Calculated properties

The Zn-Zn pair (ZnGa–ZnGa) in beta-gallia (C2/m, #12) (in its lowest form at each charge) was studied in HSE06 (remark: the pair may not be bound; the supercell may bias an open shell's anisotropy; its two charges lie on unlike sites or axes; not checked against measurements), where its defect level E(-1/-2) − E_v, hydrostatic strain with ΔV/V₀ = -1.5% equals 1.704 eV, its defect level E(-1/-2) − E_v, hydrostatic strain with ΔV/V₀ = +1.5% equals 1.718 eV, its thermodynamic transition level ε(-1/-2) relative to the valence band maximum under -2% biaxial strain in the (001) plane equals 1.674 eV, its thermodynamic transition level ε(-1/-2) relative to the valence band maximum under +2% biaxial strain in the (001) plane equals 1.670 eV, its (-1/-2) charge transition level above the VBM at -1% strain under uniaxial stress along [100] equals 1.680 eV and its (-1/-2) charge transition level above the VBM at +1% strain under uniaxial stress along [100] equals 1.741 eV.